HSE06 hybrid DFT run on monoclinic HfO2 in No. 14, complex of Sr incorporated on the Hf sublattice and W incorporated on the Hf sublattice (Sr_Hf–W_Hf), charge -1, spin 1/2, about C1 symmetry, nucleus: Hf with 7 O at 2.03 to 2.24 Å, 3.55 Å from the atom with the most spin (remark: hardly checked against measurements for such a metal; the isotropic part lacks core polarization) finished: isotropic hyperfine coupling constant of ¹⁷⁷Hf = 6.08 MHz, ¹⁷⁷Hf dipolar HFC A_dip (A∥ = A_iso + 2A_dip) = 0.39 MHz
DD-PBE0 on HSE06 geometries run on zircon-type HfSiO4, complex of N incorporated on the O sublattice and P incorporated on the Si sublattice (N_O–P_Si), charge +1, spin 1/2, about Cs symmetry, nucleus: Hf with 7 O at 2.11 to 2.42 Å and 1 N at 2.32 Å, 2.32 Å from the atom with the most spin (remark: the isotropic part lacks core polarization) finished: isotropic hyperfine coupling constant of ¹⁷⁷Hf = -14.9 MHz, ¹⁷⁷Hf dipolar HFC A_dip (A∥ = A_iso + 2A_dip) = -0.60 MHz